Computed values

- gas-phase reaction ScF2 → ScF + F: r2SCAN-D4//PBE0-D3(BJ) (remark: not checked against measurements; a ground state's spin is unsure) bond dissociation enthalpy at 298 K 640.4 kJ mol⁻¹